DFT results

Task: estimate the evGW0@r²SCAN result for NaGaAsH [No. 156] (remark: doubtful: the step to a band edge, which was taken from another method's bands, may not hold here).
Answer: calculated band gap Eg 2.4 eV

Task: estimate the r²SCAN result for CN [No. 58] (under biaxial strain of -1.5% in the (010) plane).
Answer: calculated band gap Eg 4.2 eV

Q: What does TM give for HfAuZn2 [No. 216]?
A: The calculated band gap Eg is 0.0 eV.

Q: What does HSE06+D3(BJ) give for VSTe [No. 156] (in the SnSTe lattice)?
A: The calculated band gap Eg is 0.0 eV.

Task: estimate the HSE06 result for MgTlBi [No. 216].
Answer: calculated band gap Eg 0.6 eV

Task: estimate the PBEsol result for LaIrGa5 [No. 123].
Answer: calculated band gap Eg 0.0 eV

Task: estimate the PBEsol result for ordered In0.25Al0.5Ga0.25P [No. 25].
Answer: calculated band gap Eg 1.4 eV

Task: estimate the mBEEF result for Mg2TiSe4 [No. 227] (at 1.5 gigapascals).
Answer: calculated band gap Eg 1.6 eV

Q: What does BLYP give for Pb3Zn2Te5 [No. 119]?
A: The calculated band gap Eg is 0.8 eV.

Task: estimate the HSE06 result for SrNi2Si [No. 166].
Answer: calculated band gap Eg 0.0 eV

Task: estimate the HSE06 result for Ti2N2S [No. 164] (remark: doubtful).
Answer: calculated band gap Eg 0.3 eV

Q: What does rev-vdW-DF2 give for Mg2Pb3S3Se2 [No. 166] (under biaxial strain of -2% in the (10-10) plane)?
A: The calculated band gap Eg is 0.5 eV.

Task: estimate the HSE12s result for PbFCl-type BaFCl (shear strain of +3.6% between the [001] and [110] directions).
Answer: calculated band gap Eg 6.9 eV

Task: estimate the RS-DDH result for TlSrSCl [No. 160].
Answer: calculated band gap Eg 4.0 eV

Task: estimate the HSE06 result for beta-silver cadmium iodide [No. 121].
Answer: calculated band gap Eg 3.0 eV

Q: What does DD-RSH-CAM give for CaMg2CdO4 [No. 65] (under biaxial strain of -3% in the (001) plane)?
A: The calculated band gap Eg is 5.4 eV.